Calculations on Pd$_{2}$P$_{4}$SO$_{11}$ (P2, monoclinic) with HSE06 hybrid DFT (remark: doubtful: the cell and its end members may not have kept one structure) yield a mixing enthalpy with respect to Pmna PdP$_{2}$O$_{6}$ and Pmna PdP$_{2}$S$_{6}$ of 53.6 meV/atom.